Calculated properties

## ReFeAs (space group P-62m), Ge substituting for As (3-fold site), 1 in 9
MACE-MPA-0 (machine-learned potential) results
substitution energy: -0.3 eV

## orthorhombic TiNiAl₄ (space group No. 38), neutral C interstitial, relative to the pure elements, supercell of 36 atoms
LDA results
remark: doubtful: it includes the strain energy of another functional's geometry
formation energy: 0.4 eV

## WMo2ReS8 (space group Pmm2)
r2SCAN+D3(BJ) results
density of states within about 0.4 eV of the Fermi level: 0.245 states/eV per atom

## MgTiO3 (space group C2/m)
PBEsol results
remark: doubtful
mean electron effective mass: 4.89 electron masses

## ferroelectric orthorhombic hafnium oxide, (100)-oriented surface, 7.8 Å thick film
PBEsol results
mean distance to the nearest neighbour: 1.986 Å
distance between the film's outermost nuclei: 7.284 Å
shortest distance between two atoms: 1.955 Å

## PbSiGe2 (space group R3m), Al substituting for Si, 1 in 7
PBEsol results
density of states within about 0.4 eV of the Fermi level: 0.161 states/eV per atom

## NiCr2O4 (space group I41/amd), Au substituting for Ni, 1 in 4
LDA results
remark: doubtful: it includes the strain energy of another functional's geometry
substitution energy: 2.3 eV

## InGa2Al3N6 (space group Cm), neutral Al vacancy (site 2 of 3), 36-atom cell
r2SCAN results
mean outward shift of the defect site's first shell of neighbours: 0.231 Å
largest shift of a host atom: 0.316 Å

## orthorhombic In₂GaSb₃ (space group No. 44), (010)-oriented surface, 20.3 Å thick film
r2SCAN+rVV10 results
ionization potential: 4.6 eV

## monoclinic HfZrSSe₃ (space group No. 6), two-dimensional structure, 2-layer slab
HSE06@PBE results
electron affinity: 4.8 eV

## CaI2 (space group Pnnm), (001) surface, 9.1 Å film
PBEsol results
computed smallest direct gap: 3.809 eV

## Ag2InN2I (space group I-4m2)
PET-OMAD-S (machine-learned potential) results
volume: 17 Å³ per atom